When the (100) surface of Cu2AlTeSe2 (Cmc21) (17.7 Å film) is calculated with r2SCAN, the density of electronic states g(E) within roughly 0.2 eV on either side of the Fermi level is 0.610 states/eV per atom. When the (100) AuIn8 surface (I4/mmm, No. 139) (film 9.8 angstroms in thickness) is calculated with HISS, the density of electronic states g(E) within roughly 0.2 eV on either side of the Fermi level is 0.302 states/eV per atom. When the (10-10) TiCu2 surface (P6/mmm, No. 191) (film 3.6 angstroms in thickness) is calculated with r²SCAN+D3(BJ)-ATM, the density of electronic states g(E) within roughly 0.2 eV on either side of the Fermi level is 1.331 states/eV per atom. We ran optPBE-vdW on GdRu2B2 (Fddd) and found that its density of electronic states g(E) within roughly 0.2 eV on either side of the Fermi level is 0.384 states/eV per atom, its spin polarization around the Fermi energy is 7.06 % and its largest local spin magnetic moment μ_spin is 6.761 μB. We ran MS-PBEl on a (001)-oriented film of NbGe (thickness ~10 Å, Ti replacing the outermost Nb atoms) and found that its density of electronic states g(E) within roughly 0.2 eV on either side of the Fermi level is 0.592 states/eV per atom. When Mn2ZrGe2 (I4/mmm, No. 139) is calculated with r2SCAN, the density of electronic states g(E) within roughly 0.2 eV on either side of the Fermi level is 0.471 states/eV per atom, the spin polarization around the Fermi energy is 3.34 % and the largest local spin magnetic moment μ_spin is 2.708 μB. We ran PBEsol on the (110) CoAgCu4 surface (P4mm, No. 99) (film 5.5 angstroms in thickness) and found that its density of electronic states g(E) within roughly 0.2 eV on either side of the Fermi level is 0.670 states/eV per atom and its largest local spin magnetic moment μ_spin is 1.755 μB. When the (100) surface of NbWB (Cmcm) (9.7 Å film) is calculated with PBEsol, the density of electronic states g(E) within roughly 0.2 eV on either side of the Fermi level is 0.659 states/eV per atom. We ran HSE06 on Ta3Mo5 (I4mm, No. 107) and found that its density of electronic states g(E) within roughly 0.2 eV on either side of the Fermi level is 0.410 states/eV per atom. We ran r2SCAN on a (110) film of AgZnTe2 (about 9 Å thick, with Se for the outermost Te) (remark: doubtful: the cells may differ in a second way, such as a distortion that only some of them made, so their differences needn't come from the stated change) and found that its density of electronic states g(E) within roughly 0.2 eV on either side of the Fermi level is 0.533 states/eV per atom. When TaW3N4 (P-6m2, No. 187) is calculated with LDA, the density of electronic states g(E) within roughly 0.2 eV on either side of the Fermi level is 0.420 states/eV per atom. We ran r²SCAN+rVV10 on the (10-10) surface of La2Cu3Si (P63/mmc) (4.8 Å film) and found that its density of electronic states g(E) within roughly 0.2 eV on either side of the Fermi level is 0.802 states/eV per atom. We ran LDA on the (010) CaAg2ZnF8 surface (C2/m, No. 12) (film 10.3 angstroms in thickness) and found that its density of electronic states g(E) within roughly 0.2 eV on either side of the Fermi level is 0.513 states/eV per atom. We ran r²SCAN-L on the (11-20) Sc2AuGa3 surface (P3m1, No. 156) (film 10.8 angstroms in thickness) and found that its density of electronic states g(E) within roughly 0.2 eV on either side of the Fermi level is 0.555 states/eV per atom. When the (100) SrAu2P surface (I-4m2, No. 119) (film 8.7 angstroms in thickness) is calculated with PBEsol, the density of electronic states g(E) within roughly 0.2 eV on either side of the Fermi level is 0.341 states/eV per atom. When the (010) NbPtGe surface (P2_1/m, No. 11) (film 5.8 angstroms in thickness) is calculated with HSE06, the density of electronic states g(E) within roughly 0.2 eV on either side of the Fermi level is 0.572 states/eV per atom. We ran PBEsol on the (100) SrNi2Ga2 surface (P4/nmm, No. 129) (film 8.4 angstroms in thickness) and found that its density of electronic states g(E) within roughly 0.2 eV on either side of the Fermi level is 0.558 states/eV per atom. We ran HSE12s on Sc4Ir2Rh (R-3m) and found that its density of electronic states g(E) within roughly 0.2 eV on either side of the Fermi level is 0.555 states/eV per atom. When the (001) Ca4PtAu surface (C2/c, No. 15) (film 10.9 angstroms in thickness) is calculated with PBEsol, the density of electronic states g(E) within roughly 0.2 eV on either side of the Fermi level is 0.648 states/eV per atom. We ran BEEF-vdW on the (010) Ag3Al5 surface (Cm, No. 8) (film 7.3 angstroms in thickness) and found that its density of electronic states g(E) within roughly 0.2 eV on either side of the Fermi level is 0.398 states/eV per atom. When the (110) Ti2GeSi3 surface (Pmm2, No. 25) (film 9.0 angstroms in thickness) is calculated with r2SCAN (remark: doubtful), the density of electronic states g(E) within roughly 0.2 eV on either side of the Fermi level is 0.582 states/eV per atom. When the (100) surface of LaIrAl3 (I4mm) (8.6 Å film) is calculated with MGGAC (remark: doubtful), the density of electronic states g(E) within roughly 0.2 eV on either side of the Fermi level is 0.563 states/eV per atom. When the (10-10) surface of Y3AsS2 (P-3m1) (13.6 Å film) is calculated with r2SCAN, the density of electronic states g(E) within roughly 0.2 eV on either side of the Fermi level is 0.377 states/eV per atom. When the (110) CoPtNi2Al4 surface (P4mm, No. 99) (film 8.1 angstroms in thickness) is calculated with PBEsol, the density of electronic states g(E) within roughly 0.2 eV on either side of the Fermi level is 0.460 states/eV per atom, the spin polarization around the Fermi energy is -9.52 % and the largest local spin magnetic moment μ_spin is 0.512 μB. We ran r²SCAN+rVV10+SOC on VW2 (I4/mmm) and found that its density of electronic states g(E) within roughly 0.2 eV on either side of the Fermi level is 0.445 states/eV per atom and its avg. Fermi velocity vF is 6.529 10⁵ m/s. We ran PBEsol on the (11-20) ZrAuCu surface (P-6m2, No. 187) (film 6.7 angstroms in thickness) and found that its density of electronic states g(E) within roughly 0.2 eV on either side of the Fermi level is 1.074 states/eV per atom. We ran r2SCAN on the (100) Ir7Rh3 surface (C2/m, No. 12) (film 13.5 angstroms in thickness) and found that its density of electronic states g(E) within roughly 0.2 eV on either side of the Fermi level is 1.183 states/eV per atom. We ran HSE06 on the (001) NbNi2 surface (I4/mmm, No. 139) (film 15.6 angstroms in thickness) and found that its density of electronic states g(E) within roughly 0.2 eV on either side of the Fermi level is 0.369 states/eV per atom. We ran r2SCAN on the (001) FePd3Cu surface (Cmcm, No. 63) (film 7.7 angstroms in thickness) and found that its density of electronic states g(E) within roughly 0.2 eV on either side of the Fermi level is 0.600 states/eV per atom, its spin polarization around the Fermi energy is -56.80 % and its largest local spin magnetic moment μ_spin is 3.603 μB. When a (11-20)-oriented film of ZrAuGa (thickness ~9 Å, Cu replacing the outermost Au atoms) is calculated with SOGGA, the density of electronic states g(E) within roughly 0.2 eV on either side of the Fermi level is 0.938 states/eV per atom. When the (11-20) SrLaAg2Ge2 surface (P-3m1, No. 164) (film 6.8 angstroms in thickness) is calculated with r²SCAN+SOC, the density of electronic states g(E) within roughly 0.2 eV on either side of the Fermi level is 0.681 states/eV per atom. We ran PBEsol on the (11-20) Ti4GeC2Bi surface (P-6m2, No. 187) (film 4.7 angstroms in thickness) and found that its density of electronic states g(E) within roughly 0.2 eV on either side of the Fermi level is 0.581 states/eV per atom.